DFT (PBEsol) predicts that a tungsten dopant on a molybdenum site in TaMoN2 (space group P-3m1, No. 164) (site fraction 1/9) has a substitution energy of 0.39 eV. DFT (PBEsol) predicts that an iron dopant on a platinum site in Pt2Si (diplatinum silicide) (space group Fmmm, No. 69) (+1.2% biaxial strain in the (110) plane, 1/16 doping) has a substitution energy of 1.25 eV. r2SCAN+D3(BJ)+SOC gives In substituting for Re in HgReO3 (space group Pm-3m) (1 in 8) (remark: doubtful: it includes the strain energy of another functional's geometry) a substitution energy of -0.35 eV. SevenNet-l3i5 (machine-learned potential) gives a molybdenum dopant on a titanium site in C54 titanium disilicide (site fraction 1/12) a substitution energy of 0.00 eV. DFT (PBEsol) gives Sb substituting for Sn in delta-AuSn (space group P63/mmc) (1 in 16) (remark: doubtful: it includes the strain energy of another functional's geometry) a substitution energy of 0.33 eV. MACE-MPA-0 (machine-learned potential) predicts that a sulfur dopant on an arsenic site (site 2 of 2) in ordered K0.5Na0.5MgAs (space group Pmm2, No. 25) (-1.5% biaxial strain in the (100) plane, 1/8 doping) has a substitution energy of -1.09 eV. SevenNet-0 (machine-learned potential) predicts that a potassium dopant on a barium site in double perovskite Ba2CaIrO6 (site fraction 1/6) has a substitution energy of 3.37 eV. PET-OMat-S (machine-learned potential) gives a niobium dopant on a tantalum site in TaWS4 (space group P-6m2, No. 187) (+1% biaxial strain in the (0001) plane, 1/4 doping) (remark: doubtful: it includes the strain energy of another functional's geometry) a substitution energy of 0.11 eV. r2SCAN meta-GGA gives Si substituting for Al (site 2 of 2) in Zn3Al2SnO8 (space group Cm) (1 in 4) a substitution energy of 2.85 eV. DFT (PBE) predicts that a carbon dopant on a nitrogen site (next to 1 Ge and 3 Si) in GeSi2N4 (space group Imma, No. 74) (site fraction 1/16) has a substitution energy of 3.44 eV. DFT (PBE) predicts that an antimony dopant on a silicon site in CoNi3Si8 (space group Pm-3m, No. 221) (site fraction 1/16) has a substitution energy of 1.90 eV. DFT (PBEsol) gives a silicon dopant on a gallium site in ordered Ga0.4Al0.6P (space group Cm, No. 8) (site fraction 1/6) a substitution energy of 1.21 eV. PET-OMat-S (machine-learned potential) gives a scandium dopant on a zirconium site in Zr4H7O (space group P-43m, No. 215) (site fraction 1/8) a substitution energy of -0.54 eV. DFT (PBE) predicts that a boron dopant on a carbon site (site 1 of 3) in SiC7 (space group P-42m, No. 111) (+0.8% biaxial strain in the (001) plane, 1/28 doping) has a substitution energy of 0.35 eV. DFT (PBEsol) predicts that an antimony dopant on an arsenic site (next to 3 Al and 1 Ga) in Ga4Al3BN4As4 (space group P3m1, No. 156) (site fraction 1/8) has a substitution energy of 1.75 eV. DFT (PBEsol) gives a tin dopant on a bismuth site in LaBiO3 (space group R3c, No. 161) (site fraction 1/6) a substitution energy of 0.31 eV. MACE-MPA-0 (machine-learned potential) gives a carbon dopant on a nitrogen site (site 1 of 2) in Sc5N4P (space group R-3m, No. 166) (site fraction 1/16) a substitution energy of 2.96 eV. PBEsol+D3(BJ) predicts that an arsenic dopant on a selenium site in ordered In0.25Ga0.75Se0.25S0.75 (space group P3m1, No. 156) (site fraction 1/4) (remark: doubtful: it includes the strain energy of another functional's geometry) has a substitution energy of 1.71 eV. DFT (PBEsol) gives Ga substituting for Cd in Pt3Cd (space group Pm-3m) (1 in 8) a substitution energy of -0.98 eV. DFT (PBE) gives a lutetium dopant on an yttrium site in C15 YFe2 (space group Fd-3m, No. 227) (site fraction 1/8) a substitution energy of -0.29 eV. SevenNet-0 (machine-learned potential) gives an aluminum dopant on a titanium site (site 1 of 2) in ordered Hf0.25Zr0.25Ti0.5Se2 (space group Pmm2, No. 25) (site fraction 1/4) (remark: doubtful: it relaxed to a cell whose proportions differ from the given one's by over 8%) a substitution energy of 1.25 eV. DFT (PBE) predicts that Pb substituting for Ga in PtGa2 (space group I4/mmm) (under -0.8% of biaxial strain in the (001) plane, 1 in 16) has a substitution energy of 1.21 eV. r2SCAN meta-GGA predicts that a gallium dopant on a germanium site in alpha-germanium monotelluride (space group R3m, No. 160) (site fraction 1/16) (remark: doubtful) has a substitution energy of -0.09 eV. DFT (PBEsol) gives a fluorine dopant on an oxygen site in CsO2 (caesium superoxide) (space group I4/mmm, No. 139) (-2% biaxial strain in the (001) plane, 1/16 doping) a substitution energy of -0.71 eV.